DFT results

| Crystal | Symmetry | Case | Method | Remark | Result |
|---|---|---|---|---|---|
| NH2 adsorbed on Rh(111) precovered with 11.9 O per nm² | - | 1.01 nm² cell | optB88-vdW//rev-vdW-DF2 | the same calculation in rev-vdW-DF2 missed its lab check on clean surfaces | ΔE_form (ref. NH₃(g) and H₂(g)) 0.16 eV; change in adsorption energy relative to the clean surface (positive = weaker binding) 0.64 eV |
| interstitial O near the a-Al₂O₃/a-InGaZnO₄ interface | - | 4.1 Å into the amorphous InGaZnO4 from interface 2, bonded to 1 Ga + 1 O + 1 Zn at charge 0, bonded to 1 Al + 2 In + 1 Zn at charge -2, Fermi level at the VBM of amorphous InGaZnO4, against O2 molecules | DFT (r2SCAN) | one site in one model; includes a wider rearrangement of the stack; not converged with the cell's size; its depth differs with its charge; not checked against measurements | defect formation energy in charge state -2 1.97 eV |
| MeCp adsorbed on Hf/N-terminated HfN(100) | - | - | RPBE//rev-vdW-DF2 | the same calculation in rev-vdW-DF2 missed its lab check | ΔE_form (ref. CH₄(g) and H₂(g)) 6.42 eV |
| Al(CH3CH(CH2)CH3)3I adsorbed on Al/Cu-terminated θ-CuAl2(101) | - | - | r2SCAN+rVV10//rev-vdW-DF2 | the same calculation in rev-vdW-DF2 missed its lab check | formation energy referenced to solid Al and gas-phase CH₄, HI and H₂ 5.97 eV |
| C on Si's site near the interface of SiO2 on 4H-SiC(1-100) | - | 1.3 Å into the 4H-SiC from interface 2, at a site bonded to 3 C + 1 O, Fermi level at the VBM of 4H-SiC, against graphite and Si | hybrid DFT (HSE06) | one site in one model; not checked against measurements | defect formation energy in charge state +1 4.91 eV; defect formation energy in charge state 0 4.63 eV; defect formation energy in charge state -1 8.67 eV; defect formation energy in charge state -2 12.12 eV |
| TaF adsorbed on Si-terminated TaSi2(10-12) precovered with 2.6 SiCl per nm² | - | 1.53 nm² cell | optB88-vdW//rev-vdW-DF2 | the same calculation in rev-vdW-DF2 missed its lab check on clean surfaces | formation energy (reference species: Ta(s), HF(g), H₂(g)) -2.14 eV; change in adsorption energy relative to the clean surface (positive = weaker binding) -0.49 eV |
| Al(C₂H₅)Cl on the Al/Cu-terminated η2-CuAl(001) surface, with a the longest and b the shortest cell axis | - | - | r2SCAN+rVV10//rev-vdW-DF2 | the same calculation in rev-vdW-DF2 missed its lab check | formation energy referenced to solid Al and gas-phase CH₄, HCl and H₂ -0.75 eV |
| OC(O)CFO adsorbate on Ir(100) | - | - | r2SCAN+rVV10//rev-vdW-DF2 | the same calculation in rev-vdW-DF2 missed its lab check | E_form using H₂O, CH₄, HF and H₂ gases as references 4.10 eV |
| H interstitial near the Al₂O₃–Si(001) interface | - | 0.8 Å into the amorphous Al2O3 from interface 2, the lower (001) face of Si against Al2O3, bonded to 1 O at charge +1, bonded to 1 Si at charge -1, Fermi level at the VBM of Si, against H2 molecules | HISS | one site in one model; its depth differs with its charge; not checked against measurements | defect formation energy in charge state -1 0.70 eV |
| oxygen vacancy in amorphous In–W–O (In:W = 5:1) | - | mean over sites, Fermi level at the conduction band minimum, against ½O2 | HISS | a learned potential made the glass; not checked against measurements; single trapped electrons weren't searched, and may be lower in hybrids; at some sites another trap is over 1 eV lower | formation energy in charge state 0 3.97 eV |
| Ni(CH2CHCH2)Cp adsorbed on Ni/Si-terminated NiSi(111) precovered with 2.6 N(CH3)2 per nm² | - | 1.16 nm² cell | RPBE//rev-vdW-DF2 | the same calculation in rev-vdW-DF2 missed its lab check on clean surfaces | formation energy with respect to gas-phase allyl(cyclopentadienyl)nickel 1.04 eV |
| COOH* on Si-terminated ZrSi₂(021) (c < a < b) | - | - | RPBE//rev-vdW-DF2 | the same calculation in rev-vdW-DF2 missed its lab check | formation energy referenced to gas-phase H₂O, CH₄ and H₂ 1.69 eV |
| single arsenic vacancy near the interface of fully strained In₀.₅Ga₀.₅P on (001)-oriented GaAs | - | 2.1 Å into the GaAs from interface 1, at a site bonded to 4 Ga, Fermi level at the VBM of GaAs, against grey As | HISS | one site in one model; not checked against measurements | defect formation energy in charge state +3 3.05 eV; defect formation energy in charge state +2 3.29 eV; defect formation energy in charge state +1 3.35 eV; defect formation energy in charge state 0 4.35 eV; defect formation energy in charge state -1 5.37 eV |
| atomic Ru adsorbed on Ru/Si-terminated CsCl-type RuSi(110) precovered with 14.4 Ru per nm² | - | 0.97 nm² cell | RPBE//rev-vdW-DF2 | the same calculation in rev-vdW-DF2 missed its lab check on clean surfaces; the surface itself rearranges; the program warned about an electronic state | E_f vs. bulk Ru -0.11 eV; change in adsorption energy relative to the clean surface (positive = weaker binding) -1.74 eV |
| CH₃C(CH₃)OH adsorbate on Pt(111) | - | - | r2SCAN+rVV10//rev-vdW-DF2 | the same calculation in rev-vdW-DF2 missed its lab check | formation energy referenced to gas-phase CH₄, H₂O and H₂ 1.64 eV |
| CH₃N(CH)CH₃ on aluminum-terminated D0₂₃-structured ZrAl₃(110) | - | - | RPBE//rev-vdW-DF2 | the same calculation in rev-vdW-DF2 missed its lab check | formation energy referenced to gas-phase CH₄, NH₃ and H₂ 4.07 eV |
| CH₂* on Si-terminated PtSi(011) (b < a < c) at a preadsorbed Si coverage of 15.8 nm⁻² | - | 1.58 nm² cell | optB88-vdW//rev-vdW-DF2 | the same calculation in rev-vdW-DF2 missed its lab check on clean surfaces; the search may have missed a lower arrangement of the layer | ΔE_form (ref. CH₄(g) and H₂(g)) 0.31 eV |
| IrAl | Pm-3m | neutral Al vacancy | DFT (r2SCAN) | not checked against measurements; the ideal crystal is unstable in this method | E_form vs. elemental bulk Al 1.37 eV |
| substitutional As on the Si site near the Si(001) surface covered with Si₄O₅N₂ | - | 1.6 Å into the amorphous Si4O5N2 from interface 2, at a site bonded to 1 N + 3 O, Fermi level at the VBM of Si, against grey As and Si | HISS | one site in one model; includes a wider rearrangement of the stack; not checked against measurements | defect formation energy in charge state 0 5.02 eV; defect formation energy in charge state -1 6.49 eV |
| SiHCl₂ on the Si-terminated tetragonal MoSi₂(112) surface at an initial I coverage of 5.6 atoms/nm² | - | 1.24 nm² cell | RPBE//rev-vdW-DF2 | the same calculation in rev-vdW-DF2 missed its lab check on clean surfaces; the surface itself rearranges; the layer rearranges into a higher form than its reference, and a lower one may exist; the search may have missed a lower arrangement of the layer | formation energy referenced to gas-phase HCl, SiH₄ and H₂ 0.17 eV |
| TaCl on Al-terminated Al₃Ta(110) with 2.9 I atoms per nm² preadsorbed | - | 1.4 nm² cell | optB88-vdW//rev-vdW-DF2 | the same calculation in rev-vdW-DF2 missed its lab check on clean surfaces; an adsorbed state may be short-lived | formation energy (reference species: Ta(s), HCl(g), H₂(g)) -0.78 eV; change in adsorption energy relative to the clean surface (positive = weaker binding) -0.46 eV |
| an O vacancy holding one H in amorphous In-Sn oxide (In:Sn = 9:1) | - | mean over sites, Fermi level at the conduction band minimum, against ½O2 and ½H2 | hybrid DFT (HSE06) | a learned potential made the glass; not checked against measurements; some of its traps are shallow in r2SCAN, and may ionise in a larger cell; at some sites another trap is over 1 eV lower | formation energy in charge state -1 5.53 eV |
| V_O–H complex, with one H inside the vacancy, in a-InGaSnZnO (In:Ga:Sn:Zn = 2:1:1:2) | - | mean over sites, Fermi level at the conduction band minimum, against ½O2 and ½H2 | hybrid DFT (HSE06) | a learned potential made the glass; not checked against measurements | formation energy in charge state +1 2.96 eV |
| Ru(cymene) adsorbed on Ru(10-15) precovered with 8.9 O per nm² | - | 1.69 nm² cell, cymene: p-cymene | optB88-vdW//rev-vdW-DF2 | the same calculation in rev-vdW-DF2 missed its lab check on clean surfaces; the layer has a lower arrangement that the search missed; the search may have missed a lower arrangement of the layer | formation energy (reference species: Ru(s), CH₄(g), H₂(g)) 5.93 eV |
| interstitial O near the interface of amorphous Al2O3 on amorphous InGa3Zn2O8 | - | 0.8 Å into the amorphous InGa3Zn2O8 from interface 1, bonded to 1 O + 1 Zn at charge +1, bonded to 1 Al + 1 Ga + 1 Zn at charge -2, Fermi level at the VBM of amorphous InGa3Zn2O8, against O2 molecules | HISS | one site in one model; includes a wider rearrangement of the stack; the defect moves or rebonds away from this site; not converged with the cell's size; its depth differs with its charge; not checked against measurements | defect formation energy in charge state -2 6.25 eV |
| CH₃CH₂CH₂CH₂ adsorbed on the Al/Ru-terminated RuAl(110) surface | - | - | RPBE//rev-vdW-DF2 | the same calculation in rev-vdW-DF2 missed its lab check | ΔE_form (ref. CH₄(g) and H₂(g)) 3.27 eV |
| single arsenic vacancy near the interface of fully strained In₀.₅Al₀.₅As on (001)-oriented In₀.₅Ga₀.₅As | - | 5.1 Å into the In0.5Al0.5As from interface 1, at a site bonded to 2 Al + 2 In, Fermi level at the VBM of In0.5Ga0.5As, against grey As | DFT (r2SCAN) | one site in one model; the defect moves or rebonds away from this site; not converged with the cell's size; not checked against measurements | defect formation energy in charge state -3 5.77 eV |
| interstitial hydrogen near the interface of an Al₂O₃ layer on As-terminated GaAs(001) | - | 3.5 Å into the amorphous Al2O3 from interface 2, the lower As-terminated (001) face of GaAs against Al2O3, bonded to 1 O at charge +1, bonded to 1 Al at charge -1, Fermi level at the VBM of GaAs, against H2 molecules | DFT (r2SCAN) | one site in one model; its depth differs with its charge; not checked against measurements | defect formation energy in charge state -1 0.90 eV |
| Al(CH₃)₂ on Al/Ni-terminated NiAl(110) in the presence of preadsorbed CH₃ (7.5 × 10¹⁴ cm⁻²) | - | 0.94 nm² cell | r2SCAN+rVV10//rev-vdW-DF2 | the same calculation in rev-vdW-DF2 missed its lab check on clean surfaces; the layer rearranges into a higher form than its reference, and a lower one may exist; an adsorbed state may be short-lived; the layer has a lower arrangement that the search missed | formation energy (reference species: Al(s), CH₄(g), H₂(g)) 1.12 eV; change in adsorption energy relative to the clean surface (positive = weaker binding) 0.95 eV |
| interstitial H near the interface of SiO2 on Si0.5Ge0.5(001) strained to Si | - | 1.1 Å into the amorphous SiO2 from interface 2, bonded to 2 Si at charge +1, bonded to 1 Si at charge -1, Fermi level at the VBM of Si0.5Ge0.5, against H2 molecules | HISS | one site in one model; its rebonding leaves an atom further out short of a bond; not checked against measurements | defect formation energy in charge state 0 1.20 eV |
| Ga replacing Si near the amorphous SiO₂/amorphous InGaZnO₄ interface (structural model 2) | - | 1.6 Å into the amorphous SiO2 from interface 1, at a site bonded to 4 O, Fermi level at the VBM of amorphous InGaZnO4, against α-Ga and Si | DFT (r2SCAN) | one site in one model; not checked against measurements | defect formation energy in charge state -1 5.36 eV |
| SiH₂Cl/WSi₂(112) adsorption system (tetragonal phase, Si-terminated, 14.5 Si/nm² preadsorbed) | - | 1.24 nm² cell | rev-vdW-DF2 | this method missed its lab check on clean surfaces; the surface itself rearranges; the search may have missed a lower arrangement of the layer | formation energy referenced to gas-phase SiH₄, HCl and H₂ -1.88 eV; change in adsorption energy relative to the clean surface (positive = weaker binding) -0.18 eV |